Calculations on Sr<sub>3</sub>Al<sub>2</sub>O<sub>6</sub> (space group I4/mmm) with DFT-r2SCAN yield a highest longitudinal-optic (LO) polar mode frequency of 767 cm^-1. With r²SCAN+U and HSE06, we obtain for TiVO<sub>4</sub> (space group Cm) a highest longitudinal-optic (LO) polar mode frequency of 934 cm^-1. With DFT-r2SCAN, we obtain for Ca<sub>4</sub>LuO(BO<sub>3</sub>)<sub>3</sub> (space group Cm) a highest longitudinal-optic (LO) polar mode frequency of 1370 cm^-1. Calculations on CsTi<sub>3</sub>O(PO<sub>4</sub>)(P<sub>2</sub>O<sub>7</sub>)<sub>2</sub> (space group Cm) with DFT-r2SCAN yield a highest longitudinal-optic (LO) polar mode frequency of 1266 cm^-1. With DFT-r2SCAN, we obtain for CaAgVO<sub>4</sub> (space group Pnma) a highest longitudinal-optic (LO) polar mode frequency of 914 cm^-1. With r²SCAN+rVV10 and PBEsol+U, we obtain for MnSnS<sub>4</sub> (space group P2/m) a highest longitudinal-optic (LO) polar mode frequency of 361 cm^-1. With DFT-r2SCAN, we obtain for Mg<sub>6</sub>Sn<sub>2</sub>Ge (space group P-3m1) a highest longitudinal-optic (LO) polar mode frequency of 275 cm^-1. With DFT-r2SCAN, we obtain for otavite (CdCO<sub>3</sub>) (space group R-3c) a highest longitudinal-optic (LO) polar mode frequency of 1546 cm^-1. Calculations on MgZnS2 (space group Pmn21) with DFT-r2SCAN yield a highest longitudinal-optic (LO) polar mode frequency of 416 cm^-1. Calculations on Bi<sub>4</sub>Ta<sub>2</sub>O<sub>11</sub> (space group P-1) with DFT-r2SCAN yield a highest longitudinal-optic (LO) polar mode frequency of 871 cm^-1. With r²SCAN and r²SCAN+rVV10, we obtain for Tl<sub>2</sub>SiS<sub>3</sub> (space group P-1) a highest longitudinal-optic (LO) polar mode frequency of 590 cm^-1. Calculations on CuMg<sub>30</sub>AlO<sub>32</sub> (space group P4/mmm) with DFT-r2SCAN yield a highest longitudinal-optic (LO) polar mode frequency of 741 cm^-1. Calculations on TiSn<sub>2</sub>O<sub>4</sub> (space group P4<sub>2</sub>/mbc) with DFT-r2SCAN yield a highest longitudinal-optic (LO) polar mode frequency of 645 cm^-1. Calculations on BaAu2SnSe4 (space group I222) with r²SCAN and r²SCAN+rVV10 yield a highest longitudinal-optic (LO) polar mode frequency of 241 cm^-1. Calculations on Rb2Te5 (space group C2/m) with r²SCAN and r²SCAN+rVV10 yield a highest longitudinal-optic (LO) polar mode frequency of 169 cm^-1. With DFT-r2SCAN, we obtain for AgPtPS2 (space group Cmc21) a highest longitudinal-optic (LO) polar mode frequency of 520 cm^-1. With DFT-r2SCAN, we obtain for PbTaF7 (space group P21/m) a highest longitudinal-optic (LO) polar mode frequency of 661 cm^-1. Calculations on MgFeTi<sub>4</sub>O<sub>10</sub> (space group Amm2) with r²SCAN+U and HSE06 yield a highest longitudinal-optic (LO) polar mode frequency of 885 cm^-1. Calculations on CaZn<sub>2</sub>TeO<sub>6</sub> (space group R3) with DFT-r2SCAN yield a highest longitudinal-optic (LO) polar mode frequency of 733 cm^-1. Calculations on SnNbF<sub>6</sub> (space group C2/m) with r²SCAN and HSE06 (remark: has imaginary modes) yield a highest longitudinal-optic (LO) polar mode frequency of 624 cm^-1. With r²SCAN and r²SCAN+rVV10, we obtain for BiScSe<sub>3</sub> (space group R3m) a highest longitudinal-optic (LO) polar mode frequency of 279 cm^-1. With r²SCAN and r²SCAN+rVV10, we obtain for ordered MgTe<sub>0.8</sub>S<sub>0.2</sub> (space group I-4m2) a highest longitudinal-optic (LO) polar mode frequency of 336 cm^-1. Calculations on CsSO3F (space group P21/c) with DFT-r2SCAN yield a highest longitudinal-optic (LO) polar mode frequency of 1334 cm^-1. Calculations on Sr<sub>5</sub>CaSe<sub>6</sub> (space group C2/m) with r²SCAN and r²SCAN+rVV10 yield a highest longitudinal-optic (LO) polar mode frequency of 220 cm^-1. With DFT-r2SCAN, we obtain for CaSn2O5 (space group P-1) a highest longitudinal-optic (LO) polar mode frequency of 743 cm^-1. Calculations on YCuSnS3 (space group P21/m) with DFT-r2SCAN yield a highest longitudinal-optic (LO) polar mode frequency of 321 cm^-1. Calculations on LiLaO<sub>2</sub> (space group P2<sub>1</sub>/c) with DFT-r2SCAN yield a highest longitudinal-optic (LO) polar mode frequency of 652 cm^-1. With r²SCAN+U and HSE06, we obtain for GdVO<sub>3</sub> (space group P-1) a highest longitudinal-optic (LO) polar mode frequency of 691 cm^-1. With DFT-r2SCAN, we obtain for BaCa(BO<sub>3</sub>)F (space group Cm) a highest longitudinal-optic (LO) polar mode frequency of 1324 cm^-1. Calculations on CoGaCrO4 (space group P4122) with r²SCAN+U and HSE06 yield a highest longitudinal-optic (LO) polar mode frequency of 699 cm^-1. With DFT-r2SCAN, we obtain for Sr<sub>5</sub>Ge<sub>2</sub>N<sub>6</sub> (space group C2/c) a highest longitudinal-optic (LO) polar mode frequency of 757 cm^-1. With r²SCAN and r²SCAN+rVV10, we obtain for CsErSiS4 (space group P212121) a highest longitudinal-optic (LO) polar mode frequency of 589 cm^-1.